Simulation summary

At the optB88-vdW//r2SCAN+rVV10 level, the reaction Ru(EtCp)2 → Ru(EtCp)* + EtCp* (Ru(EtCp)2 = bis(ethylcyclopentadienyl)ruthenium) at a full inhibitor layer of imidazole (bound by imidazole → C3H3N2* + ½ H2; 6.1 per nm²), less one molecule per cell, on bare Cu(111) slab (1.48 nm² cell) (remark: not checked against measurements; a surface atom is drawn up, over an unknown barrier; from a constrained structure, not a true saddle; its electronic state is in doubt) shows a transition-state energy (relative to the separated reactants) of 3.37 eV and an activation barrier (from the adsorbed state) of 4.24 eV.
According to RPBE//r2SCAN+rVV10, the reaction N-H* + MoOCl4 → N-MoOCl3* + HCl on NH-functionalized TiN(111) with all sites of the next N plane taken by NH (0.93 nm² cell) (remark: r2SCAN+rVV10 missed its lab check on barriers; its electronic state is in doubt; the path was followed in a higher electronic state; the saddle may be that of another motion) has a transition-state energy (relative to the separated reactants) of 0.61 eV.
According to rev-vdW-DF2//r2SCAN+rVV10, the reaction O-H* + HfCp(NMe2)3 → O-Hf(C5H5)(NMe2)2* + HNMe2 (HfCp(NMe2)3 = (cyclopentadienyl)tris(dimethylamido)hafnium) at a full inhibitor layer of 1-octanethiol (bound by OctSH + OH* → C8H17S* + H2O; 4.2 per nm²) on amorphous HfO2 with 6.7 OH/nm² (1.19 nm² cell) (remark: not checked against measurements; from a constrained structure, not a true saddle; one patch of a glass that a learned potential made) has a transition-state energy (relative to the separated reactants) of 12.45 eV, an activation barrier (from the adsorbed state) of 13.08 eV and a shift of the transition-state energy by the inhibitor (inhibited less uninhibited surface, each at its best site) of 13.85 eV.
According to HSE06-D3(BJ)//r2SCAN+rVV10, the reaction O-H* + Ru(EtCp)2 → O-Ru(EtCp)* + EtCpH (Ru(EtCp)2 = bis(ethylcyclopentadienyl)ruthenium) at a full inhibitor layer of (dimethylamino)trimethylsilane (bound by SiMe3(NMe2) + H* → SiC3H9* + C2H7N; 2.8 per nm²) on hydroxylated wurtzite ZnO(0001), with 5.6 bridging OH per nm² (1.44 nm² cell) (remark: not checked against measurements; from a constrained structure, not a true saddle; the polar slab has an unscreened field) has a transition-state energy (relative to the separated reactants) of 4.61 eV, an activation barrier (from the adsorbed state) of 5.16 eV and a shift of the transition-state energy by the inhibitor (inhibited less uninhibited surface, each at its best site) of 3.64 eV.
At the r2SCAN+rVV10 level, the reaction Hf(NMe2)4 → C8H23HfN4* + H* (by C-H scission; Hf(NMe2)4 = tetrakis(dimethylamido)hafnium) at a full inhibitor layer of (dimethylamino)trimethylsilane (bound by SiMe3(NMe2) → SiC5H14N* + ½ H2; 2.0 per nm²) on bare Rh(111) (0.99 nm² cell) (remark: not checked against measurements; r2SCAN+rVV10's magnetism here may be an artefact) shows a transition-state energy (relative to the separated reactants) of -0.21 eV, an activation barrier (from the adsorbed state) of 0.81 eV, a shift of the transition-state energy by the inhibitor (inhibited less uninhibited surface, each at its best site) of 3.42 eV and a reaction energy (from the separated reactants to the adsorbed products) of -0.71 eV.
At the optB88-vdW//r2SCAN+rVV10 level, the reaction MoCl5 → MoCl4* + Cl* at a full inhibitor layer of FC6H4NH2 (bound by FC6H4NH2 + OH* → C6H5NF* + H2O; 3.6 per nm²) on amorphous Al2O3 with 7.2 OH per nm² (1.11 nm² cell) (remark: not checked against measurements; an unconfirmed saddle; one patch of a glass that a learned potential made; the slab has a lower form) shows a transition-state energy (relative to the separated reactants) of 0.29 eV and a shift of the transition-state energy by the inhibitor (inhibited less uninhibited surface, each at its best site) of 1.87 eV.
According to r2SCAN+rVV10, the reaction [C4H9S]* + W(CO)6 → [C4H9S]W(CO)5* + CO at a full inhibitor layer of butanethiol (bound by BuSH → C4H9S* + ½ H2; 6.1 per nm²), less one molecule per cell, on bare W(110) slab (1.48 nm² cell) (remark: not checked against measurements; the reference layer relaxed to a lower form; the top may be a constrained point on the way into the layer) has a transition-state energy (relative to the separated reactants) of 1.33 eV.
According to r2SCAN+rVV10, the reaction Co(CO)3(NO) → Co(CO)2(NO)* + CO* at a full inhibitor layer of (dimethylamino)trimethylsilane (bound by SiMe3(NMe2) → SiC5H14N* + ½ H2; 1.9 per nm²), less one molecule per cell, on bare Ru(0001) slab (1.57 nm² cell) (remark: not checked against measurements; an unconfirmed saddle) has a transition-state energy (relative to the separated reactants) of -4.30 eV and a shift of the transition-state energy by the inhibitor (inhibited less uninhibited surface, each at its best site) of -0.41 eV.
According to r2SCAN+rVV10, the reaction MoO2Cl2 → MoO2Cl* + Cl* at a full inhibitor layer of pyridine (bound by pyridine → C5H4N* + ½ H2; 4.2 per nm²), less one molecule per cell, on bare Pt(111) (1.67 nm² cell) (remark: not checked against measurements) has a transition-state energy (relative to the separated reactants) of -1.64 eV, an activation barrier (from the adsorbed state) of 0.04 eV, a shift of the transition-state energy by the inhibitor (inhibited less uninhibited surface, each at its best site) of -0.05 eV and a reaction energy (from the separated reactants to the adsorbed products) of -1.85 eV.
According to rev-vdW-DF2//r2SCAN+rVV10, the reaction Ru(PhEt)(Et-chd) → C16H21Ru* + H* (by C-H scission, and then H2O leaves to the gas, taking the surface's OH with it; Ru(PhEt)(Et-chd) = (1-ethyl-1,4-cyclohexadiene)(ethylbenzene)ruthenium) on wz-CoO(0001) with 5.7 bridging OH nm⁻², as a model of the native oxide on cobalt (1.40 nm² cell) (remark: r2SCAN+rVV10 missed its lab check on barriers; a lower path may exist; this method nearly closes the oxide's gap) has a transition-state energy (relative to the separated reactants) of 0.42 eV.
According to rev-vdW-DF2//r2SCAN+rVV10, the reaction [C5H5N]* + Ru(tmm)(CO)3 → [C5H5N]Ru(tmm)(CO)2* + CO (Ru(tmm)(CO)3 = tricarbonyl(trimethylenemethane)ruthenium) at a full inhibitor layer of pyridine (bound by pyridine → C5H4N* + H*; 2.0 per nm²) on amorphous MoO3 with 4.1 OH per nm² (a model of molybdenum's native oxide) (1.46 nm² cell) (remark: not checked against measurements; a structure isn't fully relaxed; from a constrained structure, not a true saddle; one patch of a glass that a learned potential made) has a transition-state energy (relative to the separated reactants) of 1.58 eV and an activation barrier (from the adsorbed state) of 2.33 eV.
According to r2SCAN+rVV10, the reaction MoCl5 → MoCl4* + Cl* at a full inhibitor layer of butanethiol (bound by BuSH → C4H9S* + H*; 3.6 per nm²) on clean CoSi2(111) terminated by a Si-Co-Si trilayer (1.10 nm² cell) (remark: not checked against measurements; from a constrained structure, not a true saddle) has a transition-state energy (relative to the separated reactants) of -1.51 eV and a shift of the transition-state energy by the inhibitor (inhibited less uninhibited surface, each at its best site) of 1.75 eV.
According to r2SCAN+rVV10, the reaction O-H* + MoO2Cl2 → O-MoO2Cl* + HCl at a full inhibitor layer of (dimethylamino)trimethylsilane (bound by SiMe3(NMe2) + H* → SiC3H9* + C2H7N; 2.3 per nm²) on hydroxylated rutile SnO2(110), with 4.7 terminal OH and 4.7 bridging OH per nm² (1.29 nm² cell) (remark: not checked against measurements; from a constrained structure, not a true saddle; sensitive to the slab's thickness; the products lie above the transition state) has a transition-state energy (relative to the separated reactants) of 0.28 eV and a shift of the transition-state energy by the inhibitor (inhibited less uninhibited surface, each at its best site) of 0.60 eV.
At the rev-vdW-DF2//r2SCAN+rVV10 level, the reaction O-H* + CoCp(CO)2 → O-Co(CO)2* + CpH (CoCp(CO)2 = dicarbonyl(cyclopentadienyl)cobalt) at a full inhibitor layer of (dimethylamino)trimethylsilane (bound by SiMe3(NMe2) + H* → SiC3H9* + C2H7N; 2.8 per nm²), less one molecule per cell, on amorphous SiO2 with 4.1 OH/nm² (1.45 nm² cell) (remark: not checked against measurements; one patch of a glass that a learned potential made; the slab has a lower form) shows a transition-state energy (relative to the separated reactants) of 1.62 eV, an activation barrier (from the adsorbed state) of 2.21 eV, a shift of the transition-state energy by the inhibitor (inhibited less uninhibited surface, each at its best site) of 0.47 eV, a reaction energy (from the separated reactants to the adsorbed products) of 0.83 eV and a reaction energy (from the separated reactants to the separated products) of 1.76 eV.
According to rev-vdW-DF2//r2SCAN+rVV10, the reaction C4H9S* + H2 → BuSH + H* at a full inhibitor layer of butanethiol (bound by BuSH → C4H9S* + ½ H2; 5.9 per nm²) on bare Mo(110) slab (1.54 nm² cell) (remark: r2SCAN+rVV10 missed its lab check on layers' densities and losses; a higher saddle may lie on the way) has a transition-state energy (relative to the separated reactants) of 0.71 eV.
At the HSE06-D3(BJ)//r2SCAN+rVV10 level, the reaction [C4H9S]* + HfCl4 → Cl* + [C4H9S]HfCl3 at a full inhibitor layer of butanethiol (bound by BuSH + OH* → C4H9S* + H2O; 5.8 per nm²), less one molecule per cell, on hydroxylated hexagonal La2O3(0001), with 10.0 OH per nm² (1.20 nm² cell) (remark: not checked against measurements; from a constrained structure, not a true saddle; other bonds change too; the slab has a lower form; the surface has many forms, and lower ones may exist; the true top may be higher) shows a transition-state energy (relative to the separated reactants) of 0.06 eV and an activation barrier (from the adsorbed state) of 0.73 eV.
At the optB88-vdW//r2SCAN+rVV10 level, the reaction [C6H6N]* + Ru(EtCp)2 → EtCp* + [C6H6N]Ru(EtCp) (Ru(EtCp)2 = bis(ethylcyclopentadienyl)ruthenium) at a full inhibitor layer of aniline (bound by aniline → C6H6N* + ½ H2; 4.3 per nm²) on bare NiAl(110) (0.92 nm² cell) (remark: not checked against measurements; a structure isn't fully relaxed; a surface atom is drawn up, over an unknown barrier; from a constrained structure, not a true saddle) shows a transition-state energy (relative to the separated reactants) of 4.14 eV and an activation barrier (from the adsorbed state) of 5.16 eV.
According to HSE06-D3(BJ)//r2SCAN+rVV10, the reaction N-H* + MoO2Cl2 → N-MoO2Cl* + HCl at a full inhibitor layer of octylphosphonic acid (bound by OctPO3H2 + NH2* → PC8H18O3* + NH3; 4.3 per nm²) on amorphous Si3N4 surface with 4.3 NH2 nm⁻² and 4.3 NH nm⁻² (1.16 nm² cell) (remark: not checked against measurements; from a constrained structure, not a true saddle; its edge-sharing tetrahedra may be unusually reactive; one patch of a glass that a learned potential made; other bonds change too; the slab has a lower form; the true top may be higher) has a transition-state energy (relative to the separated reactants) of 1.12 eV and an activation barrier (from the adsorbed state) of 1.57 eV.
At the optB88-vdW//r2SCAN+rVV10 level, the reaction Ru(C5H5)* + H2 → RuH(C5H5)* + H* (with that H on an atom that held the fragment) on amorphous TiO2 with 4.1 OH/nm² after ruthenocene reacts as O-H* + RuCp2 → O-Ru(C5H5)* + CpH (1.46 nm² cell) (remark: not checked against measurements; a lower path may exist; one patch of a glass that a learned potential made) shows a transition-state energy (relative to the separated reactants) of 0.76 eV.